At the GGA-PBEsol level, InGaAlSb3 [P3m1] (+3.6% uniaxial strain along [11-20]) shows a lattice constant a of 4.434 Å, a lattice constant c of 10.78 Å, a density of 5.098 g/cm³, a mean distance to the nearest neighbour of 2.685 Å, a shortest distance from Sb to its first shell of neighbours of 2.646 Å and a longest distance from Sb to its first shell of neighbours of 2.821 Å.
According to PET-OMat-S (machine-learned potential), GaAuRe2 [P4/mmm] (remark: without LO-TO splitting) has a highest zone-center phonon frequency of 232 cm⁻¹.
According to GFN1-xTB (tight binding), SnTi3O8 [C2/m] (-1.2% biaxial strain in the (001) plane) has a volume of 9.0 Å³ per atom.
According to BLYP, TiHfBa2O6 [P4/mmm] (at 8 GPa) has a theoretical band gap of 1.98 eV. When BaHf0.5Ti0.5O3 (alloy, amorphous) is measured, the optical gap is 4.6 eV (film, direct allowed transition fit, spectroscopic ellipsometry).
According to DFT-LDA, an atomically thin sheet of BiSbSeTe2 (remark: doubtful) has an electron affinity of 4.77 eV.
According to GGA-PBEsol, MgIn2O4 (magnesium indate) [I4/mmm] (on the lattice of MgLa2O4) (remark: doubtful) has a density of states within about 0.2 eV of the Fermi level of 0.074 states/eV per atom.
At the GGA-PBE level, Nb2Pd3Se8 [Pbam] shows a theoretical band gap of 0.61 eV.
According to PBEsol+D3(BJ), Al3LuO6 [R3] has a mean electron effective mass of 0.40 electron masses.
At the r2SCAN meta-GGA level, Na2PbO2 (sodium plumbite) [C2/c] (on the lattice of Ag2PbO2) shows a mean distance to the nearest neighbour of 2.111 Å and a mean distance from the Na site to its 2 nearest neighbours of 2.105 Å.
According to GGA-PBEsol, RuZrSr2O6 [P4/mmm] has a formation energy of -2.63 eV per atom.
According to PBE+D3(BJ), SnZrS4 [P3m1] (+4.5% shear strain between [1-100] and [0001]) has a mean distance to the nearest neighbour of 2.563 Å, a shortest distance from Sn to its first shell of neighbours of 2.570 Å and a longest distance from Sn to its first shell of neighbours of 2.581 Å.
At the DFT-LDA level, Cd4SeTe3 [R-3m] shows a volume of 25.1 Å³ per atom.
At the PET-OMat-S (machine-learned potential) level, HfTaNb2N4 [Pmm2] shows a formation energy of -1.26 eV per atom.
At the GGA-PBE level, BeNiO2 [P3m1] shows a volume of 8.7 Å³ per atom.
According to GGA-PBEsol, MgAgZn2 [Fm-3m] (at 4 GPa) (remark: without LO-TO splitting) has a highest zone-center phonon frequency of 265 cm⁻¹.
According to GGA-PBE, an atomically thin sheet of ZrS2 (zirconium disulphide) has a mean distance to the nearest neighbour of 2.574 Å, a height between the outermost atoms of 2.897 Å, a lattice constant a of 3.685 Å and a mean distance from the Zr site to its 6 nearest neighbours of 2.574 Å.
At the EAM (force field) level, Ni3Co2Fe5 [P4/mmm] (+3.38% shear strain between [001] and [110]) shows an energy relative to the unstrained cell of 3.962 meV/atom and a shear stress of 3.319 GPa.
At the MACE-MPA-0 (machine-learned potential) level, NaBiO3 (sodium metabismuthate) [R3c] (remark: without LO-TO splitting) shows a highest zone-center phonon frequency of 648 cm⁻¹.
According to DFT-LDA, fcc iridium has a density of states within about 0.2 eV of the Fermi level of 0.889 states/eV per atom and a mean Fermi velocity of 8.119 10⁵ m/s.
According to GGA-PBEsol, an atomically thin sheet of HgZnBr4 (+1.2% biaxial strain in its plane) (remark: without LO-TO splitting) has a highest zone-center phonon frequency of 178 cm⁻¹.
According to SevenNet-0 (machine-learned potential), Al2IrMn [P4/mmm] has a formation energy of -0.65 eV per atom.
At the B3LYP level, SiGe [P21/m] (+2.4% biaxial strain in the (001) plane) shows a theoretical band gap of 1.41 eV. In the lab, Si0.5Ge0.5 (alloy, amorphous) shows an optical gap of 1.43 eV (film, hydrogenated a-Si,Ge:H, about 50 at.% Ge, magnetron sputtered, Tauc plot).
According to r2SCAN meta-GGA, MgZr2N3Br [P4/mmm] has a volume of 14.4 Å³ per atom.
According to optB88-vdW, SnGeBi2Te5 [R3m] has a theoretical smallest direct gap of 0.396 eV.
According to r2SCAN+D3(BJ), rock-salt baria has a volume of 21.4 Å³ per atom.
At the PBE+D3(BJ) level, AsSc3SeTe5 [Cm] shows a volume of 24.3 Å³ per atom.
According to LAK, NaLaTi2O6 [P4/mmm] (remark: doubtful) has a hole mass (harmonic mean over directions) of 1.261 m_e.
According to GGA-PBE, a sheet of Tl2ClI (+1.5% biaxial strain in its plane) (remark: doubtful) has an ionization potential of 5.23 eV.
At the GGA-PBE level, Os2ZrMgC4 [P4mm] (-2% biaxial strain in the (110) plane) shows a strain normal to the (110) plane of 2.312 %.
At the PET-MAD-S 1.6 (machine-learned potential) level, AlB2-type YB2 [P6/mmm] (+1% biaxial strain in the (0001) plane) shows an energy relative to the unstrained cell of 2.600 meV/atom and a mean in-plane stress, positive in tension of 3.373 GPa.
According to r2SCAN meta-GGA, Sr3MgNb2O9 (strontium magnesium niobate) [P-3m1] has a formation energy of -3.21 eV per atom.
According to GGA-PBEsol, BeBaS2 [P3m1] has a lowest optical phonon at the zone centre (negative if imaginary) of 53.75 cm⁻¹.